Calculations on Y4RuCu3 (space group P4/mmm) with r2SCAN-L yield a formation enthalpy of -0.29 eV per atom.